Compound & Space group & Case & Method & Remark & Result \\
\hline
zirconium trialuminide & I4/mmm & D0₂₃ structure, uniaxial tension along [100], all other stresses relaxed & r2SCAN meta-GGA & - & true stress σ at a tensile strain of 1% 2.00 GPa; true stress σ at a tensile strain of 2.5% 4.89 GPa; true stress σ at a tensile strain of 5% 9.32 GPa; true stress σ at a tensile strain of 7.5% 13.1 GPa; true stress σ at a tensile strain of 10% 16.4 GPa \\
aluminum arsenide & F-43m & [111] tensile test at a constant confining pressure of 8 GPa, other stresses relaxed, stress and strain measured from the hydrostatically compressed state & DFT (PBEsol) & - & true stress σ at a tensile strain of 1% 1.39 GPa; true stress σ at a tensile strain of 2.5% 3.48 GPa; true stress σ at a tensile strain of 5% 7.00 GPa; true stress σ at a tensile strain of 7.5% 10.5 GPa; true stress σ at a tensile strain of 10% 13.9 GPa; true stress σ at a tensile strain of 12.5% 17.0 GPa \\
ruthenium & P63/mmc & periodically ordered alloy containing 1 P_Ru per 16 Ru lattice sites, neutral Ru15P cell of symmetry Pm, in tension along [0001], other stresses relaxed & r2SCAN meta-GGA & run without spin, though a magnetic state lies lower at the highest stress; the cell distorts with no load, and only one orientation of that was followed & true stress σ at a tensile strain of 1% 4.25 GPa; true stress σ at a tensile strain of 2.5% 10.3 GPa; true stress σ at a tensile strain of 5% 19.4 GPa; true stress σ at a tensile strain of 7.5% 26.9 GPa; true stress σ at a tensile strain of 8.8% 29.4 GPa; true stress σ at a tensile strain of 10% 30.9 GPa \\
tungsten & Im-3m & periodically ordered alloy containing 1 Ru_W per 16 W lattice sites, neutral W15Ru supercell, space group Pm-3m, uniaxial tension along [100], transverse stresses relaxed & DFT (PBEsol) & - & true stress σ at a tensile strain of 13.8% 25.4 GPa; true stress σ at a tensile strain of 15% 24.3 GPa \\
W5Si3 & I4/mcm & W5Si3-type structure, in tension along [110], other stresses relaxed & r2SCAN meta-GGA & - & true stress σ at a tensile strain of 1% 4.08 GPa; true stress σ at a tensile strain of 2.5% 9.55 GPa; true stress σ at a tensile strain of 5% 17.0 GPa; true stress σ at a tensile strain of 7.5% 22.3 GPa; true stress σ at a tensile strain of 10% 25.8 GPa \\
copper & Fm-3m & periodically ordered alloy containing 1 Cd_Cu per 16 Cu lattice sites, charge-neutral Cu15Cd supercell (Im-3m) under uniaxial tensile stress along [110] & DFT (PBEsol) & - & true stress σ at a tensile strain of 1% 1.32 GPa; true stress σ at a tensile strain of 2.5% 2.82 GPa; true stress σ at a tensile strain of 5% 4.31 GPa; true stress σ at a tensile strain of 6.2% 4.59 GPa; true stress σ at a tensile strain of 6.8% 4.63 GPa; true stress σ at a tensile strain of 7.5% 4.58 GPa \\
molybdenum & Im-3m & periodically ordered alloy containing 1 Ge_Mo per 16 Mo lattice sites, neutral Mo15Ge supercell, space group Pm-3m, uniaxial tension along [100], transverse stresses relaxed & r2SCAN meta-GGA & - & true stress σ at a tensile strain of 15% 25.1 GPa; true stress σ at a tensile strain of 17.5% 21.6 GPa \\
rhodium metal & Fm-3m & [111] tensile test at a constant confining pressure of 4 GPa, other stresses relaxed, stress and strain measured from the hydrostatically compressed state & r2SCAN meta-GGA & run without spin, though a magnetic state lies lower at the highest stress; past the first instability in r2SCAN & true stress σ at a tensile strain of 25% 42.6 GPa; true stress σ at a tensile strain of 27.5% 41.5 GPa \\
aluminum nitride & P63mc & periodically ordered alloy containing 1 B_Al per 4 Al lattice sites, wurtzite structure, neutral Al3BN4 cell of symmetry Cm, B fills whole (0001) planes, in tension along [0001], other stresses relaxed & DFT (PBEsol) & the cell distorts with no load, and only one orientation of that was followed; B has broken a bond, so the cell is no longer wurtzite & true stress σ at a tensile strain of 1% 3.89 GPa; true stress σ at a tensile strain of 2.5% 9.96 GPa; true stress σ at a tensile strain of 5% 20.3 GPa; true stress σ at a tensile strain of 7.5% 30.0 GPa; true stress σ at a tensile strain of 10% 38.5 GPa; true stress σ at a tensile strain of 12.5% 45.6 GPa \\
magnesium fluoride & P42/mnm & rutile-type, pulled along [001] with all other stress components at zero & RPBE & past the first instability in r2SCAN & true stress σ at a tensile strain of 35% 17.4 GPa; true stress σ at a tensile strain of 37.5% 17.1 GPa \\
niobium & Im-3m & under uniaxial tension along [111], all other stress components relaxed & DFT (PBEsol) & - & true stress σ at a tensile strain of 12.5% 10.7 GPa; true stress σ at a tensile strain of 15% 14.0 GPa; true stress σ at a tensile strain of 17.5% 17.0 GPa; true stress σ at a tensile strain of 20% 19.8 GPa; true stress σ at a tensile strain of 22.5% 22.5 GPa; true stress σ at a tensile strain of 25% 24.6 GPa \\
Sb2Te3 & R-3m & tetradymite structure, in tension along [10-10], other stresses relaxed & rev-vdW-DF2 & past the first instability in r2SCAN+rVV10 & true stress σ at a tensile strain of 22.5% 5.66 GPa; true stress σ at a tensile strain of 25% 5.73 GPa; true stress σ at a tensile strain of 27.5% 5.61 GPa \\